First-principles data

1. AgIn2AsTe2 (I-4m2, tetragonal), electrons: HSE06 + spin-orbit coupling absolute Seebeck coefficient S(T = 600 K) at doping level N = 1e+18 cm⁻³ -215 μV/K, absolute Seebeck coefficient S(T = 600 K) at doping level N = 1e+19 cm⁻³ -88 μV/K